[r2SCAN meta-GGA] CaMgIr4 [#216]: iridium site moment = 0.24 μB
[r2SCAN meta-GGA] CeRh3B [Pm-3m]: cerium site moment = 0.30 μB, rhodium site moment = -0.05 μB
[r2SCAN meta-GGA] Ni4CuIn [#216]: nickel site moment = 0.34 μB
[r2SCAN meta-GGA] SrPuGeO5 [C2/c]: plutonium site moment = 3.46 μB
[r2SCAN meta-GGA] MoCr2Ni9 [#123]: molybdenum site moment = 0.27 μB, chromium site moment = 2.78 μB
[r2SCAN meta-GGA] Ni8PdPt6 [#12]: palladium site moment = 0.25 μB
[r2SCAN meta-GGA] Fe3InSn5 [#191]: iron site moment = 2.67 μB, indium site moment = 0.08 μB
[r2SCAN meta-GGA] Ba5Mg4Ga4 [I4/m]: gallium site moment = 0.10 μB